Ge(100)-(2×1), with one H on each dimer atom, after adsorbing 18.8 O per nm², 1.28 nm² cell | RPBE//r2SCAN+rVV10 (remark: a rebuilt layer, which a real surface needn't reach; r2SCAN+rVV10 missed its lab check on level shifts) | shift of the vacuum level from the unmodified surface, relative to the potential deep in the slab 1.54 eV
fluorinated hexagonal La$_{2}$O$_{3}$(0001) with F in a reconstructed form, loaded with 1.7 HF molecules per nm², simulation cell with a 1.20 nm² cross-section parallel to the surface | RPBE//r2SCAN+rVV10 (remark: a rebuilt layer, which a real surface needn't reach) | shift of the vacuum level from the unmodified surface, relative to the potential deep in the slab 0.06 eV
initially bare Si(111), with adatoms and rest atoms (2×2), after adsorbing 5.2 I per nm², 1.53 nm² cell | rev-vdW-DF2//r2SCAN+rVV10 (remark: a rebuilt layer, which a real surface needn't reach; r2SCAN+rVV10 missed its lab check on level shifts) | shift of the vacuum level from the unmodified surface, relative to the potential deep in the slab 0.23 eV
Si$_{0.5}$Ge$_{0.5}$(100)-(2×1) with one H per dimer atom, after taking up 3.3 HCl per nm², simulation cell with a 1.23 nm² cross-section parallel to the surface | HSE06//r2SCAN+rVV10 (remark: a rebuilt layer, which a real surface needn't reach; one random arrangement of the alloy; r2SCAN+rVV10 missed its lab check on level shifts) | shift of the vacuum level from the unmodified surface, relative to the potential deep in the slab 0.48 eV
SnO$_{2}$(110) (rutile, initially clean) + 2.3 HF(ads) per nm², simulation cell with a 1.29 nm² cross-section parallel to the surface | HSE06//r2SCAN+rVV10 (remark: sensitive to the slab's thickness) | shift of the vacuum level from the unmodified surface, relative to the potential deep in the slab 0.11 eV
initially bare anatase TiO2(001), after replacing 3.1 O per nm² by S, 1.28 nm² cell | HSE06//r2SCAN+rVV10 (remark: the starting surface has a lower form) | shift of the vacuum level from the unmodified surface, relative to the potential deep in the slab 1.20 eV
4H-SiC(000-1), with one H on each top C atom, after adsorbing 6.1 HCl per nm², 0.98 nm² cell | RPBE//r2SCAN+rVV10 (remark: a rebuilt layer, which a real surface needn't reach; on the hexagonally stacked one of this polytype's two terraces; r2SCAN+rVV10 missed its lab check on level shifts) | shift of the vacuum level from the unmodified surface, relative to the potential deep in the slab 1.42 eV
HBr-modified α-MoO$_{3}$(010) (10.8 molecules/nm² adsorbed on the bare surface), simulation cell with a 1.29 nm² cross-section parallel to the surface | RPBE//r2SCAN+rVV10 (remark: a rebuilt layer, which a real surface needn't reach; the slab may be too thin) | shift of the vacuum level from the unmodified surface, relative to the potential deep in the slab -1.02 eV